Calculated properties

[r2SCAN+rVV10] Al at the coincidence interface of Ir(111) with two sheets of graphene, one solute atom per 0.83 nm², matched at 13:16 surface cells, rotated by 13.9°, graphene strained by -0.5% and -0.5% (remark: not checked against measurements; an idealized interface, with no sites tried inside the graphene): free-surface segregation energy in iridium, solute on the Ir fracture surface, referenced to a bulk substitutional site (negative if bound) = -0.56 eV
[r²SCAN] W at the coincidence boundary between Ir (111) and TiN (001), one solute atom per 1.02 nm², matched at 16:11 surface cells, rotated by 4.3°, TiN strained by 3.6% and 0.3% (remark: not checked against measurements; an idealized interface, with no sites tried inside the TiN): ΔE_seg (free surface) for a solute moving from a bulk Ir substitutional site onto the TiN fracture surface, negative if bound = 6.34 eV
[r²SCAN] Mg at the Σ5 (001) twist grain boundary in fcc Ir, one solute atom per 0.74 nm² (remark: not checked against measurements): surface segregation energy from a substitutional site in bulk Ir, solute at its most stable site on either fracture surface (negative if bound) = -1.14 eV